Task: estimate the optB88-vdW//r²SCAN+rVV10 result for the reaction O-H* + Ru(EtCp)2 → O-Ru(EtCp)* + EtCpH (Ru(EtCp)2 = bis(ethylcyclopentadienyl)ruthenium) at a full inhibitor layer of pivalic acid (bound by tBuCOOH + OH* → C5H9O2* + H2O; 2.8 per nm²), less one molecule per cell, on a-SiO2 with an OH site density of 4.1 sites/nm² (1.45 nm² cell) (remark: not checked against measurements; one patch of a glass that a learned potential made; the separated products may be too high; the slab has a lower form).
Answer: reaction energy (from the separated reactants to the separated products) 1.59 eV

Task: estimate the LAK on r²SCAN geometries result for an In atom (bonded to 5 O; to 6 O without the defect; 3.61 Å from the defect) at interstitial H (charge -1; as a hydroxyl; nearest metals Ga at 2.3 Å, Ga at 2.8 Å, In at 3.3 Å, In at 3.3 Å and In at 3.6 Å) in a-InGaZnO4 (cooling rate 270 K/ps) (remark: such values missed their lab check, which had only other elements; a learned potential made the glass; metals trap two of the electrons, and in HSE06 such forms are almost never as stable as charge +1).
Answer: quadrupole coupling C_Q of ¹¹⁵In 227 MHz

Task: estimate the harmonic transition-state theory on rev-vdW-DF2 result for the CCHCHC(CC)CC* fragmentation step giving CCHCHCCC* + C2* on an Ru(10-11) slab (remark: this method missed its lab check on barriers; the barrier may be far too high, as the path may not begin at the reactant's lowest pose).
Answer: log10 of the forward rate constant in s⁻¹ (200 °C) 2.4, log10 of the forward rate constant in s⁻¹ (300 °C) 4.4, log10 of the forward rate constant in s⁻¹ (400 °C) 5.8 and log10 of the backward rate constant in s⁻¹ (300 °C, per site at unit coverages) 0.2

Task: estimate the HSE06 ΔSCF on r²SCAN+rVV10 geometries result for a surface Hf atom (bonded to 5 O, and to F of the adsorbate; 1.4 Å below the adsorbate-free surface's top heavy atom) beside reacted XeF2 (split into Xe (on Hf) and 2 × F (on Hf)) on bare monoclinic HfO2(-111) (coverage 0.76 per nm²) (remark: its lab check passed, but had no case like this; other products may be lower; less sure for a transition metal in a compound).
Answer: core-level Hf 4f7/2 binding-energy shift (relative to the substrate's own line) 0.12 eV

Q: What does r2SCAN give for C on O's site next to C on O's site in α-Al2O3 (R-3c) (charge -2, C1 symmetry, atom: the defect's C with the longer distance to its nearest Al, with 4 Al and 1 C as neighbours)?
A: The single-atom (Einstein) wavenumber (stiffest axis, with all other atoms held) is 918 cm-1, the single-atom (Einstein) wavenumber (middle axis, with all other atoms held) is 756 cm-1 and the single-atom (Einstein) wavenumber (softest axis, with all other atoms held) is 496 cm-1.